{"formula": "Al3AsSe3", "sg": "Cm", "xc": "r²SCAN+rVV10", "stiffness coefficient c46 [GPa]": 6.2}
{"formula": "Sr2VS4", "sg": "P21/m", "xc": "r²SCAN+rVV10", "stiffness coefficient c46 [GPa]": -5.6}
{"formula": "Au5Pt5Ba2", "sg": "Pmmm", "xc": "r2SCAN", "stiffness coefficient c44 [GPa]": 48.1, "stiffness coefficient c55 [GPa]": 40.2, "stiffness coefficient c66 [GPa]": 54.0}
{"formula": "ZnCu2La8", "sg": "C2/m", "xc": "r2SCAN", "stiffness coefficient c46 [GPa]": -1.3}
{"formula": "MoEuO4F", "sg": "P21/c", "xc": "r2SCAN", "stiffness coefficient c44 [GPa]": 29.8, "stiffness coefficient c55 [GPa]": 37.8, "stiffness coefficient c66 [GPa]": 34.5, "stiffness coefficient c15 [GPa]": -4.2, "stiffness coefficient c25 [GPa]": 1.9, "stiffness coefficient c35 [GPa]": -12.6}
{"formula": "IrRuSrO6", "sg": "P312", "xc": "r2SCAN", "stiffness coefficient c11 [GPa]": 225, "stiffness coefficient c12 [GPa]": 135, "stiffness coefficient c13 [GPa]": 60.4, "stiffness coefficient c33 [GPa]": 94.3, "stiffness coefficient c44 [GPa]": 37.8, "stiffness coefficient c15 [GPa]": -13.1}
{"formula": "CrSbSe3", "sg": "Pnma", "xc": "r²SCAN+rVV10", "stiffness coefficient c44 [GPa]": 20.9, "stiffness coefficient c55 [GPa]": 24.2, "stiffness coefficient c66 [GPa]": 41.2}
{"formula": "SrFe2(P2O7)2", "sg": "P-1", "xc": "r²SCAN+U", "stiffness coefficient c44 [GPa]": 55.2, "stiffness coefficient c55 [GPa]": 57.8, "stiffness coefficient c66 [GPa]": 33.4, "stiffness coefficient c14 [GPa]": 3.1, "stiffness coefficient c15 [GPa]": -17.2, "stiffness coefficient c16 [GPa]": 17.1}
{"formula": "YIrPO", "sg": "P4/nmm", "xc": "r2SCAN", "stiffness coefficient c11 [GPa]": 283, "stiffness coefficient c12 [GPa]": 129, "stiffness coefficient c13 [GPa]": 75.7, "stiffness coefficient c33 [GPa]": 152, "stiffness coefficient c44 [GPa]": 34.2, "stiffness coefficient c66 [GPa]": 126}
{"formula": "MoCu2O5", "sg": "C2/m", "xc": "r2SCAN", "stiffness coefficient c46 [GPa]": 17.4}
{"formula": "CuPb2Li2B4O10", "sg": "C2/c", "xc": "r2SCAN", "stiffness coefficient c46 [GPa]": 1.4}
{"formula": "GaRu2YC", "sg": "Cmcm", "xc": "r2SCAN", "stiffness coefficient c11 [GPa]": 204, "stiffness coefficient c12 [GPa]": 130, "stiffness coefficient c13 [GPa]": 146, "stiffness coefficient c22 [GPa]": 285, "stiffness coefficient c23 [GPa]": 118, "stiffness coefficient c33 [GPa]": 245}